Calculated properties

Formula	Symmetry	Method	Remark	Energy of mixing from TaNb3CN3 and TaW3CN3 in the P4mm structure [meV/atom]
CN3NbTaW2	No. 99	DFT (PBE)	doubtful: it includes the strain energy of another functional's geometry	-0.124
C2N6Nb5Ta2W	No. 107	DFT-LDA	doubtful: the cell and its end members may not have kept one structure	20.68
C2N6NbTa2W5	No. 107	DFT (PBE)	doubtful: it includes the strain energy of another functional's geometry	2.433